Calculated properties

We ran HISS on interstitial C in monoclinic HfO2 (space group P21/c) (net spin 1 μB at charge -1 and 0 μB at charge -2, in a metastable form at charge -1) (remark: one charge is never the lowest (negative U); the host also self-traps holes; from an extrapolated curve; such barriers missed their lab check, and real ones can be far lower) and found that its classical barrier for hole capture at charge state -2 (configuration-coordinate diagram) is 2.10 eV.
We ran HSE06 on a W interstitial in wurtzite gallium nitride (space group P6_3mc, #186) (net spin 0 μB at charge +4 and 1 μB at charge +3, in a metastable form at charge +4) (remark: such barriers missed their lab check, and real ones can be far lower) and found that its ΔE_b for electron capture, q = +4 (classical, from potential energy curves along the configuration coordinate) is 1.51 eV, its Marcus barrier height for electron trapping at the defect with charge +4 is 1.05 eV, its classical barrier for hole capture at charge state +3 (configuration-coordinate diagram) is 0.03 eV and its Marcus barrier for hole capture in charge state +3 is 0.02 eV.
When a Zn interstitial in zinc blende Si0.5Ge0.5 (an ordered alloy, net spin 0 μB at charge +2 and 1 μB at charge +1) is calculated with DD-r2SCAN (remark: such barriers missed their lab check, and real ones can be far lower), the classical barrier for hole capture at charge state +1 (configuration-coordinate diagram) is 0.07 eV and the Marcus barrier for hole capture in charge state +1 is 0.08 eV.
When Te on O's site in β-Ga2O3 (space group C2/m) (on the O site with 3 Ga neighbours at a mean 1.91 Å, net spin 1 μB at charge +1 and 0 μB at charge 0) is calculated with r2SCAN (remark: one charge is never the lowest (negative U); the host also self-traps holes; such barriers missed their lab check, and real ones can be far lower), the classical barrier for hole capture at charge state 0 (configuration-coordinate diagram) is 0.09 eV and the Marcus barrier for hole capture in charge state 0 is 0.05 eV.
We ran DD-r2SCAN on Au on Si's site in 4H-SiC (space group P63mc) (on the hexagonal site of Si, net spin 1 μB at charge -2 and 0 μB at charge -3) (remark: such barriers missed their lab check, and real ones can be far lower) and found that its ΔE_b for electron capture, q = -2 (classical, from potential energy curves along the configuration coordinate) is 0.15 eV and its Marcus barrier height for electron trapping at the defect with charge -2 is 0.15 eV.
We ran HSE06 on a substitutional Cr atom in germanium-I (net spin 3 μB at charge -1 and 4 μB at charge -2) (remark: the carrier changes its orbital on the way; this level is far from its measurements; such barriers missed their lab check, and real ones can be far lower) and found that its ΔE_b for electron capture, q = -1 (classical, from potential energy curves along the configuration coordinate) is 0.01 eV, its Marcus barrier height for electron trapping at the defect with charge -1 is 0.01 eV and its Marcus barrier for hole capture in charge state -2 is 1.03 eV.
We ran r2SCAN on an Au interstitial in α-quartz silica (space group P3_221, #154) (net spin 1 μB at charge +2 and 0 μB at charge +1) (remark: one charge would lose its carrier to a band; such barriers missed their lab check, and real ones can be far lower) and found that its classical barrier for hole capture at charge state +1 (configuration-coordinate diagram) is 0.26 eV.
We ran HISS on an Au interstitial in diamond cubic silicon (net spin 0 μB at charge +1 and 1 μB at charge 0) (remark: one charge is never the lowest (negative U); one vibration describes it poorly; from an extrapolated curve; such barriers missed their lab check, and real ones can be far lower) and found that its ΔE_b for electron capture, q = +1 (classical, from potential energy curves along the configuration coordinate) is 0.00 eV and its Marcus barrier height for electron trapping at the defect with charge +1 is 0.00 eV.
When an O interstitial in beta-silicon nitride (net spin 1 μB at charge +1 and 0 μB at charge 0, in a metastable form at charge 0) is calculated with HSE06 (remark: such barriers missed their lab check, and real ones can be far lower), the classical barrier for hole capture at charge state 0 (configuration-coordinate diagram) is 0.01 eV and the Marcus barrier for hole capture in charge state 0 is 0.01 eV.
When the H-vacancy pair (H(i)–Vac(O)) in zincite (zinc oxide) (net spin 0 μB at charge +3 and 1 μB at charge +2, in a metastable form at charge +3) is calculated with DD-r2SCAN (remark: one charge is never the lowest (negative U); the pair isn't bound at some charges; one vibration describes it poorly; such barriers missed their lab check, and real ones can be far lower), the classical barrier for hole capture at charge state +2 (configuration-coordinate diagram) is 0.06 eV.
We ran DD-r2SCAN on a vacancy of Ga in CuAu-I ordered InGaAs2 (space group P-4m2) (net spin 0 μB at charge -1 and 1 μB at charge -2) (remark: the spin is unsure; may be a broken-symmetry spin state; the carrier changes its orbital on the way; from an extrapolated curve; such barriers missed their lab check, and real ones can be far lower) and found that its ΔE_b for electron capture, q = -1 (classical, from potential energy curves along the configuration coordinate) is 0.00 eV and its classical barrier for hole capture at charge state -2 (configuration-coordinate diagram) is 0.04 eV.
When a H interstitial in baddeleyite (zirconia) (net spin 1 μB at charge 0 and 0 μB at charge -1, in a metastable form at charge 0) is calculated with HSE06 (remark: one charge is never the lowest (negative U); such barriers missed their lab check, and real ones can be far lower), the ΔE_b for electron capture, q = 0 (classical, from potential energy curves along the configuration coordinate) is 0.13 eV and the Marcus barrier height for electron trapping at the defect with charge 0 is 0.14 eV.